At the PBEsol level, trigonal Co3AuSn2 (space group No. 164) (spin-restricted) shows a mean atomic volume of 14 Å^3/atom.